DFT results

Cl-terminated Si(100)-(2×1) (one Cl per dimer atom), one impact of a neutral 5 eV F atom, incident along the normal, on a line that passes 1.91 Å from Si 1.2 Å below the top and 0.14 Å from Si 2.5 Å below the top, slab at 0 K, depths below the host's highest atom, negative above it | r2SCAN molecular dynamics (remark: one trajectory, not a mean) | projectile–nearest-atom separation at 50.4 fs: 2.31 angstrom | projectile–nearest-atom separation at 57.8 fs: 1.92 angstrom | projectile–nearest-atom separation at 68.1 fs: 1.37 angstrom | projectile–nearest-atom separation at 137.7 fs: 1.76 angstrom | projectile–nearest-atom separation at 179.2 fs: 1.83 angstrom | projectile–nearest-atom separation at 262.7 fs: 1.78 angstrom